Computed values

compound, system, method, remark, log10[uptake rate on Co(0001) / uptake rate on SiO2] at 150 °C
bare Co(0001) versus amorphous SiO2 with 4.1 OH per nm², "initial uptake of tricarbonyl(trimethylenemethane)ruthenium with no inhibitor, precursor at 10 Pa", transition-state theory on optB88-vdW//r2SCAN+rVV10 (no better than guessing on published processes), "r2SCAN+rVV10 missed its lab check on sticking probabilities; first steps on ideal surfaces, not a film's selectivity; one patch of a glass that a learned potential made; the reference surface relaxed to a lower form; the slab has a lower form; this approach missed its lab check on selectivity; uptake on Co(0001) may be too high", 4.6